| formula | space group | theory | remark | E_form [eV atom⁻¹] |
|---|---|---|---|---|
| orthorhombic NbHf3CN2 | No. 44 | optB88-vdW | doubtful: it includes the strain energy of another functional's geometry | -1.39 |
| monoclinic Zn4Cd3SSe6 | No. 8 | BLYP | doubtful: it includes the strain energy of another functional's geometry | -0.73 |
| HfNbF6 | Fm-3m | WC | doubtful: a missing or small moment may come from starting with too little spin, or none | -3.14 |
| cubic W2HfTa | No. 225 | SCAN | doubtful: it includes the strain energy of another functional's geometry | 0.08 |